Simulation summary

tantalum molybdenum silicide TaMo2Si6 (C2/m), (110) slab, 8.5 Å thick / HSE / electronic DOS in a window of about ±0.2 eV centered on the Fermi energy: 0.275 states/eV per atom
barium vanadium sulfide Ba2VS4 (I4/mmm), (001) slab, 15.6 Å thick / GGA-PBEsol / electronic DOS in a window of about ±0.2 eV centered on the Fermi energy: 0.430 states/eV per atom / spin polarisation of the electronic states near the Fermi level: 78.48 % / largest on-site spin moment: 0.610 Bohr magnetons